Relaxed structures from a DFT study of these cases:
- interstitial O in IrAl (Pm-3m)
- off-center O on Ir's site in IrAl (Pm-3m)
- interstitial O next to a vacancy of Al in IrAl (Pm-3m)
- O at a vacancy of Ir near Ir on Al's site in IrAl (Pm-3m)

They can include metastable forms and reference structures, such as a clean host or a free molecule. Learned potentials proposed many of the starting structures, and made any amorphous part.

A periodic cell (Al107Ir108O), relaxed in r2SCAN:
216
Lattice="8.9818 8.9818 8.9818 -8.9818 8.9818 -8.9818 -8.9818 -8.9818 8.9818" pbc="T T T"
Al -7.491 7.583 -7.485
Ir -8.972 6.024 -5.97
Ir -5.995 8.964 -5.948
Ir -8.931 8.979 -5.574
Al -10.47 4.503 -4.487
Al -7.49 4.498 -4.489
Al -4.499 4.501 -4.498
Al -4.508 7.504 -4.499
Al -7.439 10.512 -4.456
Al -4.505 10.474 -4.496
Al -7.442 7.465 -4.409
Ir -11.976 2.993 -2.993
Ir -8.98 5.97 -2.959
Ir -5.977 5.978 -2.972
Ir -2.992 5.986 -2.994
Ir -2.988 8.981 -2.99
Ir -5.981 11.979 -2.963
Ir -2.994 11.975 -2.995
Ir -5.965 8.985 -2.942
Ir -8.965 8.981 -2.844
Al -13.487 1.493 -1.492
Al -10.489 4.478 -1.483
Al -7.48 4.479 -1.486
Al -4.479 4.479 -1.491
Al -7.478 7.481 -1.46
Al -4.476 7.477 -1.485
Al -1.492 7.477 -1.494
Al -7.479 10.481 -1.46
Al -4.477 10.485 -1.483
Al -1.496 10.481 -1.498
Ir -11.972 0.004 0.002
Ir -6.006 -0.001 0
Ir -11.978 2.979 0.007
Ir -8.981 2.984 0.002
Ir -5.985 2.983 0.002
Ir -3 2.98 -0.006
Ir -8.982 5.97 0.013
Ir -5.979 5.977 0.009
Ir -2.982 5.974 0.004
Ir 0.004 5.99 0.005
Ir -8.982 8.979 0.043
Ir -5.968 8.98 0.018
Ir -2.982 8.981 0.004
Ir -0.001 8.985 0
Ir -2.983 11.988 0.003
Ir -0.001 11.979 0
Al -13.508 -1.465 1.497
Al -10.488 -1.49 1.497
Al -7.487 -1.493 1.497
Al -4.471 -1.465 1.497
Al -1.526 -1.493 1.497
O -0.452 0.004 1.497
Al -13.569 1.471 1.497
Al -10.488 1.49 1.497
Al -7.487 1.491 1.497
Al -4.469 1.467 1.497
Al -1.455 1.53 1.497
Al -1.458 4.448 1.497
Al 1.468 4.385 1.497
Al -10.489 4.476 1.497
Al -7.48 4.478 1.497
Al -4.477 4.473 1.497
Al -10.485 7.476 1.497
Al -7.48 7.479 1.497
Al -4.475 7.474 1.497
Al -1.488 7.475 1.497
Al 1.49 7.476 1.497
Al -7.48 10.481 1.497
Al -4.476 10.486 1.497
Al -1.491 10.484 1.497
Al 1.491 10.483 1.497
Al -1.47 13.503 1.497
Al 1.477 13.502 1.497
Ir -11.985 -2.985 2.991
Ir -8.984 -2.986 2.992
Ir -5.981 -2.985 2.992
Ir -2.988 -2.983 3.003
Ir -11.972 0.004 2.991
Ir -8.987 -0.002 2.996
Ir -6.006 -0.001 2.994
Ir -11.978 2.979 2.987
Ir -8.981 2.984 2.992
Ir -5.985 2.983 2.992
Ir -3 2.98 3
Ir -0.014 2.972 3.048
Ir 2.988 2.987 3.006
Ir -8.982 5.97 2.981
Ir -5.979 5.977 2.985
Ir -2.982 5.974 2.99
Ir 0.004 5.99 2.989
Ir 2.978 5.984 2.986
Ir -8.982 8.979 2.951
Ir -5.968 8.98 2.976
Ir -2.982 8.981 2.99
Ir -0.001 8.985 2.994
Ir 2.983 8.983 2.991
Ir -2.983 11.988 2.991
Ir -0.001 11.979 2.994
Ir 2.985 11.979 2.992
Ir 2.986 14.965 2.996
Ir -3.007 0.004 3.058
Al -10.483 -4.483 4.481
Al -4.483 -4.483 4.49
Al -10.486 -1.494 4.49
Al -7.487 -1.497 4.494
Al -4.493 -1.494 4.505
Al -10.485 1.493 4.489
Al -7.487 1.493 4.492
Al -4.496 1.493 4.504
Al -10.489 4.478 4.477
Al -7.48 4.479 4.479
Al -4.479 4.479 4.485
Al -1.476 4.468 4.483
Al 1.494 4.474 4.486
Al 4.464 4.463 4.465
Al -7.478 7.481 4.453
Al -4.476 7.477 4.479
Al -1.492 7.477 4.488
Al 1.492 7.478 4.486
Al -7.479 10.481 4.454
Al -4.477 10.485 4.477
Al -1.496 10.481 4.491
Al 1.492 10.48 4.489
Al -1.507 -1.508 4.564
Al -1.509 1.518 4.563
Ir -8.965 8.981 5.838
Ir -5.965 8.985 5.936
Ir -8.982 -2.992 5.986
Ir -5.99 -2.997 5.991
Ir -3.002 -3.003 6.01
Ir -8.984 -0.001 5.99
Ir -5.997 -0.002 5.996
Ir -3.01 -0.001 6.034
Ir -8.983 2.988 5.985
Ir -5.991 2.992 5.99
Ir -3 2.999 6.009
Ir 0.006 3.006 6.036
Ir -8.98 5.97 5.953
Ir -5.977 5.978 5.966
Ir -2.992 5.986 5.987
Ir 0 5.99 5.99
Ir 2.991 5.985 5.985
Ir -2.988 8.981 5.984
Ir -0.002 8.98 5.986
Ir 2.985 8.98 5.98
Ir -5.981 11.979 5.957
Ir -0.001 11.97 5.991
Ir 2.991 11.974 5.986
Al -7.442 7.465 7.403
Al -7.439 10.512 7.45
Al -10.458 -4.514 7.493
Al -7.487 -4.508 7.49
Al -4.518 -4.519 7.51
Al -7.49 -1.503 7.49
Al -4.504 -1.508 7.502
Al -1.497 -1.499 7.518
Al -7.49 1.499 7.487
Al -4.501 1.5 7.498
Al -1.495 1.496 7.519
Al -10.47 4.503 7.481
Al -7.49 4.498 7.483
Al -4.499 4.501 7.492
Al -1.501 4.499 7.494
Al 1.502 4.5 7.497
Al 4.498 4.499 7.486
Al -4.508 7.504 7.493
Al -1.504 7.487 7.485
Al 1.495 7.485 7.482
Al 4.488 7.488 7.471
Al -1.503 10.475 7.486
Al 1.494 10.475 7.483
Al 4.486 10.475 7.472
Ir -8.931 8.979 8.568
Ir -8.996 -6.01 8.927
Ir -5.995 8.964 8.942
Ir 5.975 8.985 8.918
Ir -5.993 -5.995 8.97
Ir -6.003 -2.997 8.99
Ir -3.005 -3.007 8.991
Ir -5.999 0.002 8.985
Ir -3.01 -0.003 8.997
Ir -5.997 2.997 8.984
Ir -3.002 3 8.99
Ir 0 3.009 8.999
Ir 3.004 3.003 8.994
Ir -8.972 6.024 8.964
Ir -5.995 5.983 8.979
Ir -3.003 5.997 8.984
Ir -0.002 5.996 8.984
Ir 3.001 5.997 8.984
Ir 5.994 5.999 8.973
Ir -0.005 8.98 8.98
Al -4.52 -4.521 10.479
Al -4.506 -1.508 10.479
Al -4.502 1.501 10.479
Al -1.501 1.499 10.479
Al -4.504 4.503 10.479
Al -1.506 4.503 10.479
Al 1.503 4.503 10.479
Al 4.505 4.507 10.479
Ir -3.005 -3.007 11.967
Ir -3.01 -0.003 11.96
Ir -3.002 3 11.968
Ir 0 3.009 11.959
Ir 3.004 3.003 11.964
Al -1.497 -1.499 13.44
Al -1.495 1.496 13.439
Al -4.504 -1.508 13.456
Al -4.501 1.5 13.459
Al 1.502 4.5 13.461
Ir -3.002 -3.003 14.947
Ir -3.01 -0.001 14.924
Ir -3 2.999 14.949
Ir 0.006 3.006 14.921
Al -1.507 -1.508 16.394
Al -1.509 1.518 16.394
